monoclinic Zn2GeSiN4 (P2_1), germanium on the zinc site, Wyckoff position 2a at (0.41, 0.5, 0.88), chemical potentials set by the host's decomposition phases by r2SCAN with HSE06 band edges → midgap formation energy 1.27 eV